Computed values

Crystal  Space group  Method  Calculated bandgap energy [eV]
CaHCl  P63/mmc  HSE06  4.90